DFT results

Crystal	Case	Method	Remark	ETS − EIS, with the reactants adsorbed separately as the initial state [eV]
step Ir(CH₂CHCH₂)₃* + O* → Ir(CH₂CHCH₂)₂(CH₂CCH₂)* + OH* on Ir(111) with a preadsorbed O coverage of 7.4 nm⁻²	lateral cell area: 1.61 nm²	optB88-vdW//rev-vdW-DF2	the same calculation in rev-vdW-DF2 missed its lab check on clean surfaces' barriers; the barrier may be too low, as DFT didn't follow the whole path	0.64
reaction Ru(PhEt)(chd)* + O* → Ru(PhEt)* + cyclo[CH(O)CH2CH2CHCHCH]* on Ru(10-11)	PhEt: ethylbenzene, chd: 1,3-cyclohexadiene	optB88-vdW//rev-vdW-DF2	the same calculation in rev-vdW-DF2 missed its lab check; an adsorbed state has a lower form, perhaps behind a barrier; a lower path, on which other bonds change too, may exist; the path's real top is probably higher; only an estimate, as no saddle converged	4.52
*H₂O + *Cl → *HCl + *OH on Rh(100)	-	r2SCAN+rVV10//rev-vdW-DF2	the same calculation in rev-vdW-DF2 missed its lab check; only an estimate, as no saddle converged; a reactant or product has no intact minimum	1.85